Computed values

Within LDA, the (100) surface of MoGe2 in Pnma (6.3 Å film) (remark: doubtful: it includes the strain energy of another functional's geometry) is found to have a surface energy of 2.13 J/m².